DFT results

PET-OMat-S (machine-learned potential) run on Se1 Te1 Zn2 (space group P3m1) finished: G_VRH = 22.56 GPa, Young's modulus (Voigt–Reuss–Hill average) = 58.28 GPa, second-order elastic constant C11 = 79.08 GPa, second-order elastic constant C12 = 35.62 GPa, second-order elastic constant C13 = 23.85 GPa, second-order elastic constant C33 = 94.56 GPa
PBEsol run on anti-La2O3-type Mg3Sb2, -0.5% biaxial strain in the (11-20) plane finished: E_strained − E_unstrained = 0.302 meV atom⁻¹, mean in-plane stress (negative in compression) = -0.376 GPa
GLLB-SC run on Al2 Cd1 Ge1 O6 (space group R3) finished: calculated minimum vertical band gap = 4.729 eV
PBEsol run on Al1 N2 Sc1 (space group P4/mmm) (remark: without LO-TO splitting) finished: highest optical phonon frequency at Γ = 630 1/cm
rigid-ion Morse (force field) run on rhombohedral barium metatitanate, +1.6% biaxial strain in the (10-10) plane, other dimensions held finished: min. optical phonon freq. at Γ (imag. as negative) = 178.6 1/cm
LAK run on Al3 Ga1 In2 N6 (space group Cm), +4.5% shear strain between [100] and [010] (remark: doubtful) finished: hole effective mass (harmonic mean over directions) = 1.211 mₑ
PBE run on Al1 Ga2 In1 O6 (space group Cm) (remark: without LO-TO splitting) finished: highest optical phonon frequency at Γ = 732 1/cm
r²SCAN run on columbium (Nb) finished: N(E) within ~0.2 eV of EF = 1.403 states/eV per atom, mean magnitude of the group velocity on the Fermi surface = 6.040 10⁵ m/s
PBEsol run on Ge2ZrTiO6 (space group I4mm) finished: volume per atom = 13.2 A^3/atom
PBE run on SnIBr (space group P4/nmm) finished: heat of formation = -0.64 eV atom⁻¹
PET-OMat-S (machine-learned potential) run on Cd2PbGeAs4 (space group I-4) finished: min. optical phonon freq. at Γ (imag. as negative) = 36.10 1/cm
PET-OMat-S (machine-learned potential) run on Cs1 I6 Rb1 Te1 (space group F-43m) (remark: without LO-TO splitting) finished: highest optical phonon frequency at Γ = 153 1/cm